Q: What does DD-r²SCAN give for Ge on La's site next to interstitial O in hexagonal La2O3 [P-3m1] (in its lowest form at each charge) (remark: not checked against measurements)?
A: The relaxation volume in charge state +2 with the Fermi level at the valence band maximum is 9.6 Å^3 and the Ω_rel for q = +2 with EF at the conduction-band minimum is 10.6 Å^3.

Q: What does harmonic transition-state theory on r²SCAN+rVV10//rev-vdW-DF2 give for ligand loss from adsorbed Ru(cyclo[C(CHCH3)CHCHCHCHCH])(chd) to give Ru(chd)* and cyclo[C(CHCH3)CHCHCHCHCH]* on Ru(0001) (chd: 1,3-cyclohexadiene) (remark: the same calculation in rev-vdW-DF2 missed its lab check on barriers; the barrier may be too low, as DFT didn't follow the whole path)?
A: The log10 of the reverse rate coefficient in s⁻¹ per surface site at 300 °C, for unit coverages of the reacting species is 5.5.

Task: estimate the ωB97M-V//ωB97X-D3(BJ) result for the gas-phase dissociation Sb(SiMe3)Cl2⁻ → Sb(SiMe3)Cl + Cl⁻ (remark: not checked against measurements).
Answer: reaction energy for dissociation at 0 K 1.54 eV

Task: estimate the LAK on r²SCAN geometries result for the P-4m2 phase of InAlP2 with tin substituted for 3.12% of its aluminum atoms (3.4×10²⁰ dopants per cm³) (ordered alloy, periodically repeated neutral dopants, lattice constants fixed at the undoped r2SCAN values, no SOC) (remark: not checked against measurements; other states lie between the host-like edges).
Answer: theoretical ΔEg on doping (host-like band edges) -0.006 eV